CsCdBr2Cl (P4/mmm) was studied in r2SCAN (remark: doubtful: the cell and its end members may not have kept one structure), where its energy of mixing from CsCdCl3 and CsCdBr3 in the Pm-3m structure equals 4.622 meV/atom.